Calculations on the aqueous cleavage of the Si-O bond of SiF-O at a corner of the prism Si6O9, on the edge between its two triangles, whose other corners bear H (a cluster model of SiO2) by water (3 additional explicit water molecules, pure water, associative pathway, not the lowest one found) with PBE0-D3(BJ)/SMD//B3LYP-D4 (remark: this method missed its lab check) yield an overall free-energy barrier ΔG‡ (25 °C, largest climb from the reactants or any earlier minimum) of 62.7 kJ mol⁻¹. Calculations on the H3PO4-promoted hydrolytic cleavage of the SiF2-NH bond (Si–N) in cyclic SiF2NH(SiH2NH)3 (a cluster model for silicon nitride) in water (associative alternative to the lowest reaction path identified, at 1 M etchant with 3 more explicit waters) with PBE0-D3(BJ)/SMD//B3LYP-D4 (remark: this method missed its lab check; ωB97M-V's Si-N barriers are far below those from measured etch rates) yield an overall free-energy barrier ΔG‡ (25 °C, largest climb from the reactants or any earlier minimum) of 42.0 kJ mol⁻¹.